Calculated properties

Task: estimate the r2SCAN meta-GGA result for Li2PbGeS4 (I-42m) (remark: without LO-TO splitting).
Answer: maximum zone-center phonon frequency (no LO-TO splitting) 391 1/cm

Q: What does GGA-PBEsol give for Pb₂CdSnTe₄ (#160) ([0001] axis strained uniaxially by -1%)?
A: The lowest q = 0 optical phonon frequency ν_opt (minus sign if imaginary) is 43.87 1/cm.

Q: What does GGA-PBEsol give for TaHfMoP₃ (#146)?
A: The volume per atom is 16 A^3/atom.

Q: What does DFT-LDA give for HfSnO (P3m1) (remark: without LO-TO splitting)?
A: The maximum zone-center phonon frequency (no LO-TO splitting) is 439 1/cm.